Formula; Symmetry; Functional; E_form [eV atom⁻¹]
Mn2 Rh1 Ti3; P4/mmm, tetragonal; r2SCAN meta-GGA; -0.4
F6 Ni1 Pb1; R-3, rhombohedral; HSE06 hybrid DFT; -2.2
Bi17 O36 Pt1 Y6; P1, triclinic; r2SCAN meta-GGA; -1.8
GeTeSe; P21/m; r²SCAN+rVV10; -0.1